| Compound | Case | Method | Remark | Result |
|---|---|---|---|---|
| low-density non-crystalline InGaZnO₄ (mass density 5.53 g/cm³) | O atom (bonded to 1 In and 3 Zn; 2.54 Å from the defect) at an O vacancy (charge +2; the missing O was bonded to 1 In and 3 Zn; nearest metals Zn at 2.1 Å, In at 2.2 Å, Zn at 2.7 Å, Zn at 2.8 Å and Ga at 3.3 Å) | r2SCAN | not checked against measurements; a learned potential made the glass; without the cell's charged background, about 0.2 eV higher per unit of positive charge; with the core hole its sign may differ | initial-state O 1s binding energy relative to the average for oxygen in the defect-free film 0.92 eV; defect-induced initial-state shift in the O 1s binding energy of the same atom 0.66 eV |
| non-crystalline Ta₂O₅ with 4.7 surface OH per nm² | reaction O-HfCl3* + H2O → O-HfCl2(OH)* + HCl (co-reactant's ligand exchange; following O-H* + HfCl4 → O-HfCl3* + HCl; the grafted Hf is bonded to two O and one OH of the surface), 1.27 nm² simulation cell | r2SCAN+rVV10 | this method missed its lab check on barriers; a lower path may exist; one patch of a glass that a learned potential made; other bonds change too; the barrier may be largely the molecule's release from another site | activation barrier from the adsorbed state 0.84 eV; TS energy vs. separated reactants -0.12 eV; reverse barrier relative to an intermediate state 0.72 eV; overall energy barrier including desorption (largest rise from any state to a later one) 1.29 eV |
| aqueous conversion of [TiO(OH)3]⁻ (tetrahedral, singlet) to [Ti(OH)5]⁻ (trigonal bipyramidal, singlet) | equation balanced using liquid H2O | r2SCAN-D4/SMD//B3LYP-D4 with no outer waters | not checked against measurements | ΔG°(25 °C) 16.4 kJ/mol |
| one Hf atom on a perfect, vacancy-free 1H-WSe₂ ML sheet (freestanding) | - | r2SCAN+rVV10 | this method missed its lab check; a lower state that displaces an atom of the sheet isn't counted | E_sheet + E_free atom − E_sheet+atom at the most stable site 2.81 eV; E_f at the lowest-energy site (μ_Hf = bulk Hf) 3.87 eV |
| gas-phase reaction Ba(OEt)2 → Ba(OH)(OEt) + C2H4 | - | PBE0-D3(BJ) | - | absolute value of the TS imaginary frequency 753 1/cm; transition-state C-H bond length (bond being broken) 1.692 angstrom; transition-state O-C bond length (bond being broken) 1.527 angstrom; internuclear distance of the partially formed O-H bond in the activated complex 1.076 angstrom |
| non-crystalline SiO₂ with 4.1 surface OH groups per square nanometer | reaction MoF6 → MoF5* + F* at a full inhibitor layer of butylphosphonic acid (bound by BuPO3H2 + OH* → PC4H10O3* + H2O; 3.4 per nm²), 1.45 nm² periodic slab model | r2SCAN+rVV10 | an unconfirmed saddle; one patch of a glass that a learned potential made; the slab has a lower form | Bader charge of the reacting Si atom at the transition state 3.35 e; Bader charge of the reacting O atom at the transition state -1.54 e; Bader charge of the reacting Mo atom at the transition state 3.16 e; Bader charge of the reacting F atom at the transition state -0.71 e |
| aqueous conversion of [Sr(NO3)(H2O)8]⁺ (capped square antiprismatic, singlet, ligand bound by 1 O) to [Sr(NO3)(H2O)6]⁺ (dodecahedral, singlet, ligand bound by 2 O) | balanced by liquid water; ligand, in any protonation state: nitrate | PBE0-D3(BJ)/SMD//B3LYP-D4 with no outer waters | not checked against measurements | ΔG°(25 °C) -16.6 kJ/mol |
| SnS-type SnTe monolayer | strained by +4% along armchair and clamped along zigzag, atoms relaxed from a polar structure | HSE06 on r2SCAN+rVV10 geometries | not checked against measurements | theoretical energy band gap 1.27 eV |